formula & space group & system & theory & bulk modulus B$_0$ [GPa] & measured \\
\hline
AgGaS$_2$ & #122 & on the lattice of AgGaSe2 & DFT-PBEsol & 32 & unstrained AgGaS2 (chalcopyrite, I-42d): bulk modulus 60 GPa \\